Computed values

r2SCAN gives copper at the iron position (Cu_Fe) (6-fold site) in Fe7Al4Ge6 in Im-3m (substitution level 1/14) (remark: doubtful) a density of states within about 0.4 eV of the Fermi level of 0.439 states/eV per atom, a spin polarisation near the Fermi level of -28.17 %, a net spin moment of the cell of 18.77 μB and a largest spin moment on one atom of 1.952 μB.